SSeTe4Zn6 (P3) was studied in LDA, where its electron effective mass m* equals 0.11 m0. Within LDA, Ga3Al3AsP5 (P1) (at 1 GPa) is found to have an electron effective mass m* of 0.41 m0.